Formula, Space group, Case, Functional, Remark, Result
iron aluminum germanide (Fe₄Al₃Ge), "P4/mmm, no. 123", "Zn_Al defect (site 2 of 2), site fraction 1/12", r²SCAN, "doubtful: the cells may be in different spin or electronic states, so their differences needn't come from the stated change", density of states within about 0.4 eV of the Fermi level 0.809 states/eV per atom; spin polarisation near the Fermi level -7.32 %; net spin moment of the cell 8.176 μB; largest spin moment on one atom 2.511 μB
In6AlGaAs6P2, I4/mmm, -, HSE06, -, density of states within about 0.4 eV of the Fermi level 0.404 states/eV per atom
HfV8W3, P3m1, -, GGA-PBEsol, -, density of states within about 0.4 eV of the Fermi level 0.724 states/eV per atom
Ga12Al4AsN13P2, P3m1, far pair, LDA, -, density of states within about 0.4 eV of the Fermi level 0.041 states/eV per atom
Ru-Rh compound Ru₅Rh, "P-6m2, no. 187", -, HSE06, -, density of states within about 0.4 eV of the Fermi level 0.694 states/eV per atom
Ti2Pt9Ge, P4/mmm, "neutral Pt vacancy (site 3 of 4), 24-atom cell", GGA-PBEsol, "doubtful: the average over energy may be far from the value at the Fermi level itself, and can even change the other way", density of states within about 0.4 eV of the Fermi level 0.475 states/eV per atom
manganese ruthenium arsenide (MnRu₂As), "P4/mmm, no. 123", "neutral As_Mn defect, supercell of 32 atoms", r²SCAN, -, density of states within about 0.4 eV of the Fermi level 0.534 states/eV per atom; spin polarisation near the Fermi level 59.73 %; net spin moment of the cell 27.41 μB; largest spin moment on one atom 3.766 μB
Ca-Ir-Pd-Sn compound Ca₂IrPd₃Sn₄, "P-4m2, no. 115", "Mg_Ca defect, site fraction 1/8", r²SCAN, -, density of states within about 0.4 eV of the Fermi level 0.421 states/eV per atom
tantalum chromium nitride (Ta₃Cr₅N₄), "P4mm, no. 99", "Mo_Cr defect (site 5 of 5), 10% Mo doping", MS1, doubtful, density of states within about 0.4 eV of the Fermi level 0.287 states/eV per atom; spin polarisation near the Fermi level -16.36 %; net spin moment of the cell 2.799 μB; largest spin moment on one atom 2.525 μB
AuCuSn2, P1, "neutral Sn interstitial, 24-atom cell", HSE06, -, density of states within about 0.4 eV of the Fermi level 0.314 states/eV per atom
Sr-Y-Ag-In compound SrYAgIn, "I-4m2, no. 119", -, r2SCAN-L, -, density of states within about 0.4 eV of the Fermi level 0.606 states/eV per atom
Co-Pt-Sn compound CoPtSn₈, "C222, no. 21", -, BLYP, -, density of states within about 0.4 eV of the Fermi level 0.462 states/eV per atom